{"formula": "AcGaTeO6", "sg": "P312", "xc": "r2SCAN meta-GGA", "formation energy per atom [eV/atom]": -2.26}
{"formula": "PdZrSe2S2", "sg": "R-3m", "case": "no spin", "xc": "r²SCAN+rVV10", "formation energy per atom [eV/atom]": -1.04}